Simulation summary

Calculations on the recoil ejection of GeCl from the surface of Si₀.₅Ge₀.₅(100)-(2×1):Cl surface with one Cl bonded to each dimer atom (kick along the outward normal to the group GeCl as a whole, which has 1 Ge-Ge and 2 Ge-Si bonds to the surface and whose Ge lies 2.07 Å below the highest atom, 1.22 nm² cell at 0 K, one trajectory after a recoil of 7.664 eV) with r2SCAN molecular dynamics yield a local moment μ(GeCl) (within atomic spheres, t = 156.27 fs) of 0.20 μB and a local moment μ(GeCl) (within atomic spheres, t = 192.04 fs) of 0.26 μB.